DFT results

An N atom (in a molecule with no bond to the surface; bonded to 2 C and Si; one of 2 alike) of intact adsorbed SiMe2(NMe2)2 on amorphous Si3N4 with 4.3 NH2 and 4.3 NH per nm² (coverage 0.86 per nm²) was studied in HSE06 ΔSCF on r2SCAN+rVV10 geometries (remark: its lab check passed, but had no case like this; one small patch, and a learned potential made the glass; the surface is metastable, as it has a lower form), where its core-level N 1s binding energy (from the vacuum level of the adsorbate-free surface, calibrated to one measured line) equals 403.08 eV and its core-level N 1s binding-energy shift (relative to the substrate's own line) equals 2.01 eV.